First-principles data

Formula; Space group; Case; Functional; Calculated band gap [eV]
Li₂CuP; F-43m; -; B3LYP; 2.43
ZnGaAsS; R3m; +2.25% biaxial strain in the (0001) plane; mTASK; 2.21
AlBN₂; P-4m2; -; TPSS; 2.62
CoRuAg; I4mm; -; WC; 0.00
CsCuI2; P4/nmm; -; DD-r²SCANH; 2.74
GaAl3Sb4; P3m1; -; r²SCAN+D3(BJ); 0.82
Co₅Al₄Ge; P4/mmm; +1% uniaxial strain along [001], other dimensions held; r²SCAN+rVV10; 0.00
CaInAlCl₄F₂; C2; -; WC; 4.20